crystal  case  theory  remark  point-defect segregation energy from bulk CoSi2 (negative if exothermic) [eV]
diffusion of the Si self-interstitial along the coincidence interface of Si-terminated CoSi2(111) with N-terminated WC-type TaN(0001)  7:12 lattice match, 10.9° rotation, strains of -2.2% and -2.2% in TaN  r²SCAN  this method missed its lab check; an idealized interface; the defect's lowest form includes an antisite, and might come apart; a lower structure may exist; the clean interface may be only metastable  -2.11